compound  case  theory  remark  soft-mode frequency along c [cm-1]  soft-mode share of the ionic permittivity along c
perovskite (SrHfO3)_8 containing 1 Hf-site Al and 1 O-site F  minimum-energy configuration among those sampled, fully optimized, P1 symmetry, a ≤ b ≤ c in pseudocubic notation  LDA  the same calculation in r2SCAN+rVV10 missed its lab check  188  0.10